Simulation summary

Formula & Symmetry & System & Method & Remark & Result & expt. \\
\hline
Al2CoCu & P4/mmm & - & DFT-LDA & without LO-TO splitting & highest-frequency Γ mode without LO–TO splitting 374 cm⁻¹ & - \\
CoRh & R-3m & pressure: 12 GPa & DFT (PBEsol) & - & volume per atom 11.7 Å³/atom & - \\
TaLi2PO6 & P4/m & - & PET-OMAD-S (machine-learned potential) & - & Voigt–Reuss–Hill shear modulus 133.0 GPa; Young's modulus (Voigt–Reuss–Hill average) 323.0 GPa; elastic stiffness c11 333.8 GPa; elastic stiffness c12 140.4 GPa; elastic stiffness c13 73.40 GPa; elastic stiffness c33 456.1 GPa & - \\
Sc2YN3 & I4/mmm & +2.4% (001) biaxial strain, out-of-plane dimension fixed & r2SCAN meta-GGA & without LO-TO splitting & highest-frequency Γ mode without LO–TO splitting 595 cm⁻¹ & - \\
Ti3HfO8 & C2/m & - & HSE06 hybrid DFT & - & computed energy gap 3.41 eV & - \\
InAlN2 & Cm & (001)-plane biaxial strain: +1.5% & r2SCAN+D3(BJ) & - & average high-frequency dielectric constant 5.624; n_avg (long-wavelength limit, mean over directions) 2.371 & - \\
Ba2YCu5S6 & C2/m & -0.75% biaxial strain in the (100) plane & DFT (PBE) & - & reciprocal of the direction-averaged inverse hole effective mass 0.718 m_e; strain energy per atom 0.925 meV/atom; mean in-plane normal stress in the tension-positive convention -0.881 GPa & - \\
Sn2GeSi & Pmm2 & +2% biaxial strain in the (001) plane & r2SCAN meta-GGA & doubtful & average DOS within approximately ±0.2 eV of the Fermi level 0.035 states/eV per atom & - \\
Al2AsSb & P3m1 & - & GW (G₀W₀@PBE) & - & computed energy gap 1.11 eV & - \\
GaScO3 & Pnma & - & r2SCAN meta-GGA & - & D_calc 5.358 g/cc; mean nearest-neighbour distance 1.987 angstrom; lattice constant a 5.354 angstrom; unit cell dimension b 7.489 angstrom; c lattice constant 5.030 angstrom; min. NN distance for Ga 1.950 angstrom & - \\
Heusler Ni2MnGe & - & uniaxial strain ε = -3% along [001] & DFT (PBE) & - & average DOS within approximately ±0.2 eV of the Fermi level 0.677 states/eV per atom; Fermi-surface average of v_F 3.914 10⁵ m/s; electron spin polarization in an energy window around E_F -25.97 %; largest local magnetic moment (spin contribution) 3.257 μ_B & - \\
TiWZrC2 & R3m & - & DFT (PBEsol) & - & volume per atom 12.6 Å³/atom & - \\
NbHfSr2O6 & P4/mmm & - & DFT (PBE) & doubtful: it includes the strain energy of another functional's geometry & E_form -3.10 eV atom⁻¹ & - \\
CsGeI2Br & Pmmm & uniaxial [100] strain of +2%, laterally clamped & GLLB-SC & - & reciprocal of the direction-averaged inverse hole effective mass 0.425 m_e & - \\
Ga2Se2Te & R-3m & - & r2SCAN+D3(BJ) & - & E_form -0.42 eV atom⁻¹ & - \\
SiO2 & Cc & - & DFT (PBEsol) & - & electron effective mass 0.56 m_e & SiO2 (amorphous): electron mass 0.5 m_e (film, tunnelling effective mass, thermally grown thin oxide, Fowler-Nordheim tunnelling) \\
MoRb2O4 & C2/m & uniaxial strain ε = +2% along [100] & DFT (PBE) & - & lattice constant a 13.26 angstrom; unit cell dimension b 6.346 angstrom; c lattice constant 7.998 angstrom; D_calc 3.647 g/cc; mean nearest-neighbour distance 2.097 angstrom; shortest O nearest-neighbour distance 1.783 angstrom & unstrained MoRb2O4 (I, monoclinic, C2/m): density 3.877 g/cm³ (X-ray powder diffraction) \\
Nb2Li16N8O & R-3 & (11-20)-plane biaxial strain: +0.75% & DFT (PBE) & - & volume per atom 9.8 Å³/atom & - \\
CaCl2 & Fm-3m & (001)-plane biaxial strain: +1% & AM05 & without LO-TO splitting & highest-frequency Γ mode without LO–TO splitting 190 cm⁻¹ & - \\
Bi2Zn3Pt3 & Pmm2 & - & PET-OMat-S (machine-learned potential) & - & lowest zone-center optical phonon frequency (negative if imaginary) 11.45 cm⁻¹ & - \\
NbTaLi2O6 & R-3 & (0001)-plane biaxial strain: -1.2% & PBEsol0 & - & computed minimum vertical band gap 5.198 eV & - \\
In2SeS & Pmn21 & - & DFT (PBE) & - & B_0 17 GPa & - \\
HfWAl & P-6m2 & - & PET-OMat-S (machine-learned potential) & doubtful: the cell is unstable against strain in DFT & elastic stiffness c11 250.6 GPa; elastic stiffness c12 141.2 GPa; elastic stiffness c13 69.93 GPa; elastic stiffness c33 328.1 GPa; elastic stiffness c44 -18.64 GPa & - \\
Cr4NiMgO8 & F-43m & (111)-plane biaxial strain: +3.6% & DFT (PBEsol) & - & lattice constant a 8.403 angstrom; D_calc 4.704 g/cc; mean nearest-neighbour distance 1.980 angstrom; shortest O nearest-neighbour distance 1.946 angstrom; longest center-to-vertex distance in the O coordination polyhedron 2.029 angstrom; ε_zz (z normal to the (111) plane) -3.247 % & - \\
epsilon-TaN & P-62m & - & DFT-LDA & doubtful: it includes the strain energy of another functional's geometry & E_form -1.79 eV atom⁻¹ & TaN (phase not stated): formation enthalpy -252.4 kJ/mol (298 K) \\
Ir6LaLuB4 & P6/mmm & - & PET-OMAD-S (machine-learned potential) & - & volume per atom 13.4 Å³/atom & - \\
Mo2WTa2 & I4mm & (001)-plane biaxial strain: -1.5% & EAM (force field) & - & volume per atom 16.3 Å³/atom & - \\
Mg3PSb & P3m1 & at 2 GPa & DFT (PBEsol) & doubtful & average high-frequency dielectric constant 11.98; n_avg (long-wavelength limit, mean over directions) 3.461 & - \\
La2RuBiO6 & R3 & - & PET-OMat-S (machine-learned potential) & doubtful: the cell's symmetry or starting geometry may have kept it from a lower structure & volume per atom 15.1 Å³/atom & - \\
PtRu4 & P-3m1 & - & LAK & - & average DOS within approximately ±0.2 eV of the Fermi level 0.917 states/eV per atom & - \\
Sb4Se3Te3 & - & sheet, -1.5% biaxial strain in its plane & HSE06@PBE & - & computed minimum vertical band gap 0.872 eV & - \\
zinc-blende AlP & - & - & PBE+D3 & - & static dielectric constant κ 10.3 & static permittivity 9.6 (cubic) \\